DFT results

| Formula | System | Method | Remark | Overall ΔE per removed atom [eV] |
|---|---|---|---|---|
| fluorinated m-ZrO2(-111) with 18.0 F/nm² | reaction Zr* + 4 F* + 2 NMe3(g) → Zr vacancy + ZrF4(NMe3)2(g) at a top Zr atom (originally bonded to 6 F; already out on the surface, 6.4 Å from its lattice site), with surface reconstruction, 1.33 nm² surface cell | r2SCAN+rVV10 | not checked against measurements; the surface has many rebuilt forms, and lower ones may exist; the surface is metastable, as it has a lower form | 0.31 |
| GaF3(01-12) at its fivefold site | reaction Ga* + 3 F* + 3 H2O(g) → Ga vacancy + Ga(OH)3(g) + 3 HF(g) at a top Ga atom (originally bonded to 5 F), 2.01 nm² cell | RPBE//r2SCAN+rVV10 | r2SCAN+rVV10 missed its lab check on which materials etch | 3.00 |
| HfF4(-111) surface | reaction Hf* + 4 F* + 2 HCl(g) → Hf vacancy + HfF2Cl2(g) + 2 HF(g) at a top Hf atom (originally bonded to 6 F), periodic surface cell, 1.78 nm² in area | rev-vdW-DF2//r2SCAN+rVV10 | r2SCAN+rVV10 missed its lab check on which materials etch | 2.77 |